When Al<sub>4</sub>Mg<sub>3</sub>C<sub>4</sub>S (space group R-3m) is calculated with DFT-r2SCAN, the E<sub>f</sub> is -0.41 eV atom⁻¹.